DFT results

## molybdenum hemicarbide (space group Pbcn, #60), interstitial manganese diffusion, b > c > a
optB86b-vdW on r2SCAN geometries results
magnetic moment of Mn in the lowest-energy state: 0.4 μB

## bare W(110), surface W atom (bonded to 10 W, and to O of the adsorbate; 0.1 Å above the adsorbate-free surface's top heavy atom) beside the adsorbed product of the step AlMe2(OiPr) → AlMe(OiPr)* + Me*, coverage 0.88 per nm²
r2SCAN+rVV10 results
remark: the product may have lower forms
minimum bond distance r$_{min}$(W–W): 2.68 Å
longest W–W bond: 3.25 Å
bond length between surface W and adsorbate O: 2.11 Å

## argutite (germanium(IV) oxide), chromium incorporated on the germanium sublattice, charge +1, spin 1/2, about D2h symmetry, nucleus: Ge with 6 O at 1.86 to 1.92 Å, 3.44 Å from the atom with the most spin, mean of 4 alike
HSE06 results
remark: the isotropic part lacks core polarization
isotropic component of the germanium-73 hyperfine tensor: -2.17 MHz
uniaxial part (A∥ − A$_{iso}$)/2 of the Ge-73 hyperfine tensor: -0.13 MHz

## amorphous oxide of In and Zn in the atomic ratio 1:5, Zn atom (with a share of the trapped electrons; neighbours O at 1.98, 2.08 and 2.16 Å; nearest metal Zn at 2.58 Å; 1.58 Å from the defect) at an O vacancy with one H 2.2 Å away (charge -1; as H on metal; the missing O was bonded to 4 Zn; the metals nearest to the vacant site are Zn at 1.6 Å, Zn at 1.6 Å, Zn at 1.9 Å, Zn at 2.3 Å and Zn at 3.4 Å)
r²SCAN results
remark: a learned potential made the glass; it may ionize in a larger cell; metals trap two of the electrons, and in HSE06 such forms are almost never as stable as charge +1
increase in s-electron count within the atomic sphere relative to the same atom without the defect: 0.06

## 4-layer GaS stack with AbbA BaaB AbbA BaaB stacking, stacking listed bottom to top, anions in uppercase
HSE06 on r2SCAN+rVV10 geometries results
remark: not checked against measurements
fraction of the CBM probability density in layer 1 from the bottom: 12 %
fraction of the CBM probability density in layer 2 from the bottom: 38 %
fraction of the CBM probability density in layer 3 from the bottom: 38 %
fraction of the CBM probability density in layer 4 from the bottom: 12 %

## elemental silicon, pair made of a chlorine interstitial and arsenic on a lattice site, overall spin moment 1 μB when the defect charge is +1, 0 μB when it is 0, metastable arrangement when it is +1
HISS results
remark: it has rearranged away from the named sites; one charge is never the lowest (negative U); such values missed their lab check
Franck–Condon energy E$_{FC}$ in final charge state +1, from the ground-state geometry of initial charge state 0: 0.31 eV
S$_{HR}$ in charge state +1, from the geometry of charge state 0: 18
accepting-mode phonon energy ħΩ for charge state +1, along the +1/0 configuration coordinate: 17 meV
Franck–Condon energy E$_{FC}$ in final charge state 0, from the ground-state geometry of initial charge state +1: 0.36 eV
S$_{HR}$ in charge state 0, from the geometry of charge state +1: 19
accepting-mode phonon energy ħΩ for charge state 0, along the +1/0 configuration coordinate: 19 meV

## gas-phase reaction Sc(Me-amd)3 → Sc(CH3NC(CH3)NCH2)(Me-amd)2 + H, Me-amd: N,N'-dimethylacetamidinate
a collision-limit estimate on r2SCAN-D4//PBE0-D3(BJ) with Lindemann falloff results
remark: not checked against measurements
log₁₀ k$_{ub}$ (s⁻¹), upper bound at T = 300 °C and p(N$_2$) = 100 Pa: -13.5

## Ga$_7$AlAs$_8$ (space group F$\bar{4}$3m, #216), tungsten incorporated on the aluminum sublattice, ordered alloy, elemental reference states for all atomic chemical potentials
r2SCAN with HSE06 band edges results
remark: not checked against measurements
formation energy with the Fermi level at midgap: 3.71 eV
most stable charge state with the Fermi level at midgap: 1 e

## Al[CH3C(NCH3)2](CH$_3$)$_2$ on Ru(0001), Me-amd: N,N'-dimethylacetamidinate
optB88-vdW//rev-vdW-DF2 results
remark: the same calculation in rev-vdW-DF2 missed its lab check on binding energies; a bond is so stretched that an adsorbate may be little more than its pieces; some starts fell apart, so it may be short-lived
harmonic ΔG$_{ads}$ at 400 °C, 10 Pa: -0.08 eV

## β-Si3N4 (space group P63/m), Hf on Si's site next to Mg on Si's site, net spin 1 μB at charge +1 and 0 μB at charge 0, in a metastable form at charge 0
DD-r2SCAN results
total mass-weighted distortion ΔQ (+1/0): 1.25 amu^½ Å
ΔR$_{max}$ between charge states +1 and 0: 0.14 Å

## clean (0001) surface of titanium, surface Ti atom (bonded to 9 Ti, and to O of the adsorbate; level with the adsorbate-free surface's top heavy atom; one of 6 alike) beside reacted RuO4 (split into ORu (on Ti) and 3 × O (on Ti)), adsorbate coverage of 0.84 per nm²
r2SCAN on r2SCAN+rVV10 geometries results
remark: other products may be lower
ground-state q$_{Bader}$(Ti): 0.22 e
Bader charge on core-ionised Ti, counting the hole's positive charge: -0.29 e
difference between the highest and lowest initial-state Ti 2p3/2 shifts of like atoms: 0.19 eV

## amorphous hydrogenated silicon carbide (a-SiC:H) containing 42 at.% hydrogen (Si$_{40}$C$_{44}$H$_{60}$ model), reaction Si-Si + H2S → Si-SH + H-Si of one molecule with one Si-Si bond, single reaction site chosen for low E$_{TS}$, 2.4 Å bond, first shell of attacked Si: 3 C and 1 Si, of leaving Si: 3 C and 1 Si, θ at the leaving atom = 96°, 101° and 118° relative to the bond
r2SCAN+rVV10 results
remark: not checked against measurements; the glass is a bond-switching model
energy of the pre-reaction complex relative to the gas-phase molecule and the bare glass: -0.29 eV

## amorphous oxide of Ga and Zn in the atomic ratio 5:1, O atom (of a hydroxyl; neighbours Ga at 1.96 Å (which has 4 O), Ga at 2.04 Å (5 O); H at 0.966 Å; 0.97 Å from the defect) at interstitial H (charge -1; as a hydroxyl; nearest metals Ga at 2.5 Å, Zn at 2.5 Å, Ga at 2.6 Å, Ga at 2.7 Å and Ga at 2.9 Å)
r2SCAN ΔSCF results
remark: a learned potential made the glass; metals trap two of the electrons; without the cell's charged background, about 0.2 eV higher per unit of positive charge
O 1s binding energy relative to the average for oxygen in the defect-free film: 0.02 eV

## amorphous In-Ga-Zn-O (In:Ga:Zn = 3:1:1), O atom (bonded to 3 In; 3.62 Å from the defect) at interstitial H (charge +1; as a hydroxyl; nearest metals In at 2.4 Å, Zn at 2.5 Å, Zn at 2.6 Å, In at 2.6 Å and In at 2.6 Å)
r²SCAN results
remark: not checked against measurements; a learned potential made the glass; without the cell's charged background, about 0.2 eV higher per unit of positive charge; with the core hole its sign may differ
initial-state O 1s core-level shift (CLS) from the mean O binding energy in the defect-free film: -0.50 eV
ΔE$_B$(O 1s, initial state) with respect to the same site in the defect-free cell: 0.08 eV

## reaction HI* → H* + I* on Al/Ni-terminated NiAl(110) precovered with 7.5 I per nm², cell cross-section 0.94 nm^2
harmonic transition-state theory on RPBE//rev-vdW-DF2 results
remark: the barrier may be too high, as the path starts above the reactants' lowest state; the layer rearranges into a higher form than its reference, and a lower one may exist
log₁₀ of the forward rate constant k$_f$ (s⁻¹) at 200 °C: 2.0
log₁₀ of the forward rate constant k$_f$ (s⁻¹) at 300 °C: 3.8
log₁₀ of the forward rate constant k$_f$ (s⁻¹) at 400 °C: 5.1
log₁₀ of the reaction probability per gas-surface collision at 300 °C, without blocking by the layer: -11.5

## aluminium nitride, pair made of germanium incorporated on the aluminum sublattice and calcium incorporated on the aluminum sublattice, charge -1, spin 1/2, about C1 symmetry, nucleus: N with 3 Al at 1.87 to 1.89 Å and 1 Ge at 2.01 Å, 2.01 Å from the atom with the most spin
r2SCAN on HSE06 geometries results
remark: this charge is never the stable one
C$_Q$(¹⁴N): 1.49 MHz
net unpaired spin inside the atomic Voronoi polyhedron: 0.124 electrons